DFT results

compound, symmetry, case, method, result
tetragonal SrSmAlO4, "I4mm, no. 107", -, r2SCAN, "r2SCAN phonon thermal conductivity in the a direction at 300 K from Boltzmann transport theory 7.70 W/m-K; κ_L along b at 300 K (r2SCAN, phonon BTE) 7.70 W/m-K; c-axis κ_lat at 300 K from first-principles Boltzmann transport (r²SCAN) 6.03 W/m-K; mean free path above which phonons carry half of the heat at 300 K (Boltzmann transport, r²SCAN) 47.7 nm; isotope-pure κ_ph at T = 300 K, averaged over directions (BTE, r2SCAN) 7.18 W/m-K; 4ph scattering rate Γ_4ph normalised by the total rate for heat-carrying modes at 300 K (BTE with r2SCAN force constants) 9.8 %"
CsZnAuSe2, Cmme, -, phonons at Γ and the response to a field (r²SCAN), static permittivity entered in the AMSET transport calculation 9.6; effective POP energy 12 meV
CdMnSnO4, Imma, -, r²SCAN+U, mass density 6.24 g/cm^3; formation energy ΔE_cp relative to the most competing phases 3 meV/atom; N(E_F) 0.04 per eV per atom
monoclinic Li2SiS3, "Cc, no. 9", -, HSE06, computed direct band gap 4.27 eV
Rb3Mn2Br7, I4/mmm, -, r2SCAN, formation energy from the elements -1.6 eV/atom
orthorhombic Ca3ZnAl, "Cmcm, no. 63", (010) face, r²SCAN+rVV10, work function Φ 2.9 eV
TiNb3O6, R-3, -, r2SCAN, formation energy from the elements -2.8 eV/atom
YBiCr2O8, F222, "gap: HSE06, wavelength: 193, thickness: 500", r²SCAN+U with independent particles and HSE06's gap, polarization-dependent absorption edge shift 0.04 eV; abs. coeff. (193 nm) 67.56 per μm; theoretical maximum solar cell efficiency for a film 500 nm thick 27.7 %; independent-particle electronic dielectric constant 6.12